reaction Mo(C₆H₆)₂* → Mo(cyclo[CCHCHCHCHCH])(C₆H₆)* + H* on the (321) surface of Mo precovered with 6.6 CO per square nanometre, supercell area of 1.67 nm² | RPBE//rev-vdW-DF2 (remark: a bond is so stretched that an adsorbate may be little more than its pieces; the reactant is unbound in this method, so this means little) | activation barrier from the adsorbed reactant 0.76 eV